formula; symmetry; system; theory; remark; lowest of the three local vibrational mode energies of B (host atoms fixed) [meV]; second-lowest of the three local vibrational mode energies of B (host atoms fixed) [meV]; vibrational quantum hν of B in a rigid host (stiffest of three modes) [meV]
purple gold; Fm-3m, #225; bound B–vacancy pair, with the vacancy on the Au site,, boron with 8 Al in its first coordination shell; r²SCAN; -; 41; 41; 41
molybdenum mononitride; Pnma, #62; bound B–vacancy pair, with the vacancy on the Mo site,, boron with 3 N in its first coordination shell; r²SCAN; -; 92; 103; 105
vanadium monocarbide; Fm-3m, #225; B interstitial (Bᵢ), ground-state configuration, B adjacent to 4 C and 4 V; r²SCAN; run without spin, though r2SCAN would give the crystal moments; 86; 86; 86